Calculated properties

## scandium trialuminide in Pm-3m, 0.2 at.% excess Al
r2SCAN + dilute-defect thermodynamics results
remark: this method missed its lab check on diffusion in compounds; no saddle was resolved above the path's highest minimum; the saddle point is unconfirmed
apparent activation energy for interstitial-mediated diffusion at 300 °C, Al interstitial, formation plus migration: 2.74 eV